{"formula": "NiAu4Zn2", "sg": "I4/mmm, No. 139", "xc": "DFT-r2SCAN", "colour CIELAB (L*)": 87, "colour CIELAB (a*)": 0.00, "colour CIELAB (b*)": 6, "colour CIELAB (C*)": 6}
{"formula": "Fe6CoPd", "sg": "R-3m, No. 166", "xc": "DFT-r2SCAN", "colour CIELAB (L*)": 81, "colour CIELAB (a*)": -3, "colour CIELAB (b*)": 5, "colour CIELAB (C*)": 6}
{"formula": "HfNiRuAl", "sg": "F-43m, No. 216", "xc": "DFT-r2SCAN", "colour CIELAB (L*)": 71, "colour CIELAB (a*)": 2, "colour CIELAB (b*)": -1, "colour CIELAB (C*)": 2}
{"formula": "ScTaFeRu", "sg": "P4mm, No. 99", "xc": "DFT-r2SCAN", "colour CIELAB (L*)": 77, "colour CIELAB (a*)": 0.00, "colour CIELAB (b*)": -2, "colour CIELAB (C*)": 2}
{"formula": "ZrCu2Zn9", "sg": "I41/amd", "xc": "DFT-r2SCAN", "colour CIELAB (L*)": 80, "colour CIELAB (a*)": 1, "colour CIELAB (b*)": 2, "colour CIELAB (C*)": 2}
{"formula": "PdTeS", "sg": "P3m1, No. 156", "xc": "r2SCAN+rVV10", "colour CIELAB (L*)": 88, "colour CIELAB (a*)": -1, "colour CIELAB (b*)": 1, "colour CIELAB (C*)": 1}
{"formula": "Mn2Pd3Pt", "sg": "Cmmm, No. 65", "xc": "DFT-r2SCAN", "colour CIELAB (L*)": 82, "colour CIELAB (a*)": 0.00, "colour CIELAB (b*)": -1, "colour CIELAB (C*)": 1}
{"formula": "La3SbTe2", "sg": "Immm, No. 71", "xc": "r2SCAN+rVV10", "colour CIELAB (L*)": 57, "colour CIELAB (a*)": 2, "colour CIELAB (b*)": -6, "colour CIELAB (C*)": 6}
{"formula": "La2ScPt3Sn4", "sg": "P-4m2", "xc": "DFT-r2SCAN", "colour CIELAB (L*)": 74, "colour CIELAB (a*)": 0.00, "colour CIELAB (b*)": 0.00, "colour CIELAB (C*)": 0.00}
{"formula": "Ni8BP2", "sg": "C2/m, No. 12", "xc": "DFT-r2SCAN", "colour CIELAB (L*)": 77, "colour CIELAB (a*)": 2, "colour CIELAB (b*)": 2, "colour CIELAB (C*)": 2}
{"formula": "ZrRhAg2", "sg": "I4/mmm, No. 139", "xc": "DFT-r2SCAN", "colour CIELAB (L*)": 79, "colour CIELAB (a*)": -1, "colour CIELAB (b*)": -5, "colour CIELAB (C*)": 5}
{"formula": "SrGeN", "sg": "P4/nmm", "xc": "DFT-r2SCAN", "colour CIELAB (L*)": 82, "colour CIELAB (a*)": -8, "colour CIELAB (b*)": 31, "colour CIELAB (C*)": 32}
{"formula": "Sr2Pd4AlSn3", "sg": "P-4m2", "xc": "DFT-r2SCAN", "colour CIELAB (L*)": 86, "colour CIELAB (a*)": -3, "colour CIELAB (b*)": 16, "colour CIELAB (C*)": 16}
{"formula": "ZrCuSiP", "sg": "P4/nmm, No. 129", "xc": "DFT-r2SCAN", "colour CIELAB (L*)": 75, "colour CIELAB (a*)": -1, "colour CIELAB (b*)": 3, "colour CIELAB (C*)": 4}
{"formula": "Zr3AgO", "sg": "Pm-3m", "xc": "DFT-r2SCAN", "colour CIELAB (L*)": 79, "colour CIELAB (a*)": -1, "colour CIELAB (b*)": -1, "colour CIELAB (C*)": 1}
{"formula": "Zr2Pd5Pt5", "sg": "C2/m", "xc": "DFT-r2SCAN", "colour CIELAB (L*)": 81, "colour CIELAB (a*)": 0.00, "colour CIELAB (b*)": 1, "colour CIELAB (C*)": 1}
{"formula": "HoCuAl", "sg": "P-62m, No. 189", "xc": "DFT-r2SCAN", "colour CIELAB (L*)": 78, "colour CIELAB (a*)": 0.00, "colour CIELAB (b*)": 0.00, "colour CIELAB (C*)": 0.00}
{"formula": "YRh4Zn3", "sg": "P4/mmm, No. 123", "xc": "DFT-r2SCAN", "colour CIELAB (L*)": 77, "colour CIELAB (a*)": 0.00, "colour CIELAB (b*)": 2, "colour CIELAB (C*)": 2}
{"formula": "NaEuB12", "sg": "Fm-3m, No. 225", "xc": "DFT-r2SCAN", "colour CIELAB (L*)": 52, "colour CIELAB (a*)": 0.00, "colour CIELAB (b*)": -14, "colour CIELAB (C*)": 14}
{"formula": "CaYCuAg", "sg": "F-43m, No. 216", "xc": "DFT-r2SCAN", "colour CIELAB (L*)": 72, "colour CIELAB (a*)": -8, "colour CIELAB (b*)": 10, "colour CIELAB (C*)": 13}
{"formula": "ScCu5In7", "sg": "Imm2, No. 44", "xc": "DFT-r2SCAN", "colour CIELAB (L*)": 88, "colour CIELAB (a*)": -1, "colour CIELAB (b*)": 0.00, "colour CIELAB (C*)": 1}
{"formula": "Ag5GaAl", "sg": "Cmcm, No. 63", "xc": "DFT-r2SCAN", "colour CIELAB (L*)": 87, "colour CIELAB (a*)": -1, "colour CIELAB (b*)": 4, "colour CIELAB (C*)": 4}
{"formula": "MgZr2Ru5Si2", "sg": "P4/mbm, No. 127", "xc": "DFT-r2SCAN", "colour CIELAB (L*)": 77, "colour CIELAB (a*)": -1, "colour CIELAB (b*)": 1, "colour CIELAB (C*)": 1}
{"formula": "Sc4MgPd2Zn", "sg": "R-3m, No. 166", "xc": "DFT-r2SCAN", "colour CIELAB (L*)": 65, "colour CIELAB (a*)": 6, "colour CIELAB (b*)": -5, "colour CIELAB (C*)": 8}
{"formula": "CaYMgAg", "sg": "P4mm, No. 99", "xc": "DFT-r2SCAN", "colour CIELAB (L*)": 75, "colour CIELAB (a*)": 5, "colour CIELAB (b*)": 0.00, "colour CIELAB (C*)": 5}
{"formula": "GdNiAl", "sg": "P-62m", "xc": "DFT-r2SCAN", "colour CIELAB (L*)": 79, "colour CIELAB (a*)": -1, "colour CIELAB (b*)": 2, "colour CIELAB (C*)": 2}
{"formula": "orthorhombic MnCoSi", "sg": "Pnma", "xc": "DFT-r2SCAN", "colour CIELAB (L*)": 79, "colour CIELAB (a*)": -2, "colour CIELAB (b*)": 3, "colour CIELAB (C*)": 3}
{"formula": "Fe5Co3", "sg": "P4/mmm", "xc": "DFT-r2SCAN", "colour CIELAB (L*)": 78, "colour CIELAB (a*)": 2, "colour CIELAB (b*)": 0.00, "colour CIELAB (C*)": 2}
{"formula": "TiZn2Al", "sg": "P4/mmm, No. 123", "xc": "DFT-r2SCAN", "colour CIELAB (L*)": 75, "colour CIELAB (a*)": -4, "colour CIELAB (b*)": 5, "colour CIELAB (C*)": 6}
{"formula": "MgHf2Ga9", "sg": "P4/mmm, No. 123", "xc": "DFT-r2SCAN", "colour CIELAB (L*)": 86, "colour CIELAB (a*)": 1, "colour CIELAB (b*)": -1, "colour CIELAB (C*)": 1}
{"formula": "Ga2Hf5N3", "sg": "R-3m", "xc": "DFT-r2SCAN", "colour CIELAB (L*)": 81, "colour CIELAB (a*)": -3, "colour CIELAB (b*)": 2, "colour CIELAB (C*)": 4}
{"formula": "La6AlSe5", "sg": "C2/m, No. 12", "xc": "r2SCAN+rVV10", "colour CIELAB (L*)": 61, "colour CIELAB (a*)": -7, "colour CIELAB (b*)": 12, "colour CIELAB (C*)": 14}